r2SCAN+U gives Ba2Co(PO4)2 (space group P21/c) (remark: has imaginary modes; without LO-TO splitting) a top optical phonon of 1164 cm⁻¹.